* MnIn2AlO6 in P-6m2: r²SCAN energy gain ΔE of the lowest spin order identified, collinear or noncollinear, vs. the candidate's own order 11.8 meV per magnetic atom, noncollinear stabilization energy with the crystal structure held fixed 12.1 meV per magnetic atom, spin-spin angle θij of the nearest noncollinear pair 120 °, stabilisation energy of non-collinear magnetic order with respect to the lowest-energy collinear order 11.8 meV per magnetic atom, energy gain of noncoplanar order over the lowest coplanar or collinear state 0.0 meV per magnetic atom, μ₀M (noncollinearity allowed) 0.00 T
* Ba2MoSnAs4 in P21/c: r²SCAN enthalpy of formation -0.77 eV atom⁻¹
* tetragonal CdCs₂I₆Sr in I4/m, (112) face: r²SCAN+rVV10 surface energy per unit area 0.27 J/m^2
* monoclinic CO₃Sr in C2/c: r²SCAN ρ_calc 3.65 g/cm^3, E_coh 5.99 eV atom⁻¹ [expt.: CO3Sr (orthorhombic, Pnma): density = 3.785 g/cm³]
* monoclinic InO₄Ti₄ in C2/m: r²SCAN V/N 11.5 Å^3/atom
* monoclinic Pt₂Se₆SnV in Pm: r²SCAN+rVV10 (remark: the magnetic order is undecided) maximum atomic magnetic moment μ_max 1.59 Bohr magnetons, net magnetization 0.07 T, magnitude of the spin polarisation of the Fermi-level density of states 39 %, energy by which FM order is favored over the best competing order 0.0 meV per magnetic atom
* trigonal Al₂Br₆DyP in P3: r²SCAN+rVV10 V/N 29.5 Å^3/atom
* hexagonal Ge2Sb2Te5 in P-3m1: r²SCAN+D4 V/N 31.6 Å^3/atom
* Hf2VO6 in P42/mnm: r²SCAN+U ρ_calc 7.99 g/cm^3, decomposition energy (negative if stable) 75 meV per atom
* cubic O₇Ru₂Sr₂ in Fd3̄m: HSE computed VBM–CBM gap 0.00 eV
* trigonal Gd₄O₅ in P3̄m1: r²SCAN (remark: the magnetic order is undecided) maximum atomic magnetic moment μ_max 7.60 Bohr magnetons, net magnetization 0.00 T, magnitude of the spin polarisation of the Fermi-level density of states 0.00 %, energy by which FM order is favored over the best competing order -5 meV per magnetic atom
* monoclinic B₂FeO₆V in P2₁/c: r²SCAN+U V/N 9.0 Å^3/atom
* CaMg3Zn2P4 in P-3m1: r²SCAN ρ_calc 3.20 g/cm^3, decomposition energy (negative if stable) 4 meV per atom, E_coh 3.21 eV atom⁻¹
* tetragonal CuLa₄O₁₁Ti₂ in P4/mmm: HSE enthalpy of formation -3.07 eV atom⁻¹
* tetragonal CoGa₂Mn in P4/mmm: r²SCAN shear modulus G 69 GPa, E-modulus 173 GPa
* orthorhombic Cu₂GeO₅Pd in Pmma: r²SCAN maximum atomic magnetic moment μ_max 0.59 Bohr magnetons, net magnetization 0.00 T, energy by which FM order is favored over the best competing order -21 meV per magnetic atom
* tetragonal B₂Co₄FeSi in I4/mcm: r²SCAN V/N 9.6 Å^3/atom
* Zr3Ta2N4 in P63/mmc, (10-11) surface: GGA-PBEsol surface energy per unit area 2.40 J/m^2
* trigonal Co₆H₅Ni₆ in P3̄m1, double counting: fixed, bands: r2scan, kelvin: 600: r²SCAN+DMFT at 600 K with a fixed double counting, paramagnetic PM-state E_gap (DMFT) 0.0 eV, maximum persistent local magnetic moment along one axis in the paramagnetic state (DMFT) 0.71 Bohr magnetons, largest equal-time local moment ⟨m_z²⟩^(1/2) from dynamical mean-field theory (DMFT) 1.59 Bohr magnetons
* Sr4CaSi2 in Pnma, no spin: r²SCAN computed VBM–CBM gap 0.07 eV
* cubic O₁₂Sr₃Tc₄ in Im3̄m: r²SCAN K0 191 GPa
* ScZr2Be3Si3 in P-62m: r²SCAN V/N 14.7 Å^3/atom
* beta-brass (CuZn): r²SCAN magnetic moment per atom 0.00 μB per atom
* monoclinic Au₂Hf₂O₅ in C2/m: r²SCAN enthalpy of formation -2.49 eV atom⁻¹